Calculated properties

compound; symmetry; case; functional; remark; result
half-Heusler ThNiSn; -; (111) surface plane, Sn-terminated, with Ni beneath, from the bulk band edges; r2SCAN meta-GGA; -; ionization potential (IP) 4.64 eV
Heusler DyPd₂Sn; -; (110) surface plane, DyPd₂Sn-terminated, with DyPd₂Sn beneath; r2SCAN meta-GGA; -; surface energy 1.07 J/m^2
Mn2CoAl3; P4/mmm; (103) surface, ending in MnAl over CoAl; r2SCAN meta-GGA; -; direction-averaged surface stress (tensile positive) 0.8 N/m
TlSmSe2; R-3m; (0001) surface, ending in half a plane of Tl over Se, from the bulk band edges; HSE06 hybrid DFT; 4f levels left out; ionization potential (IP) 3.87 eV
cubic yttria; #206; interstitial silver atom (Agᵢ); r2SCAN with HSE06 band edges; -; "(3+/2+) defect level above the top of the valence band 0.62 eV; (3+/2+) defect level below the bottom of the conduction band 5.04 eV; (2+/+) defect level above the top of the valence band 1.03 eV; (2+/+) defect level below the bottom of the conduction band 4.62 eV"
cubic BaVO₃; -; -; r2SCAN meta-GGA; -; "site-resolved magnetic moment (V) 0.87 μ_B; site-resolved magnetic moment (O) -0.04 μ_B"
SnSiS₃; #14; (100) surface plane, terminated by half a plane of S, with Si beneath, from the bulk band edges; HSE06 hybrid DFT; -; ionization potential (IP) 6.03 eV
strontium thulium oxide SrTm₂O₄; #62; (100) surface plane, terminated by half a plane of Sr, with O, O, Tm₂O, O, O, Tm₂O, O, O, 2 Sr and O beneath; r2SCAN meta-GGA; -; surface energy 1.28 J/m^2
half-Heusler MnNiSb; F-43m; (110) surface, ending in MnNiSb over MnNiSb; r2SCAN meta-GGA; -; work function φ 4.54 eV
titanium chromium silicide Ti₄CrSi₃; #140; (110) surface plane, terminated by half a plane of Ti, with Cr₂Si₂ beneath; r2SCAN meta-GGA; -; work function φ 3.97 eV
Bi₂S₆O₂₁; #2; nitrogen incorporated on the oxygen sublattice (N(O)), lattice site 2i, frac. coords [0.27, 0.72, 0.44]; r2SCAN+rVV10 with HSE06 band edges; -; "(+/0) defect level above the top of the valence band 0.75 eV; donor ionization energy (+/0) 5.27 eV; acceptor ionization energy (0/-) 2.02 eV; (0/-) defect level below the bottom of the conduction band 4.00 eV"
4H-silicon carbide; #186; diffusion of carbon-site boron via carbon vacancies, q=-1; r2SCAN meta-GGA; -; "(0 0 1) in-plane migration barrier 4.20 eV; maximum E_saddle among steps that move the dopant 3.36 eV; upper bound on the 3D migration barrier 4.45 eV"
magnesium zinc selenide MgZn₂Se₃; #9; (101) surface plane, MgZn₂Se₃-terminated, with MgZn₂Se₃ beneath, from the bulk band edges; r2SCAN meta-GGA; -; conduction band minimum below the vacuum level 3.77 eV
scandium zirconium nickel silicide ScZr₂Ni₄Si₄; #71; (100) surface plane, ScZr₂Ni₄Si₄-terminated, with ScZr₂Ni₄Si₄ beneath; r2SCAN meta-GGA; -; surface energy 2.37 J/m^2
intermetallic Ba₅In₂Bi₅; #12; -; r2SCAN+rVV10; -; ΔH_f -0.88 eV atom⁻¹
Nb5S8; P312; neutral S vacancy, site 6l at 0.33 0.0 0.56, S-rich; r2SCAN+rVV10; -; "energy of formation with atoms fixed at their unrelaxed positions 3.32 eV; net magnetic moment change Δμ -0.4 μ_B"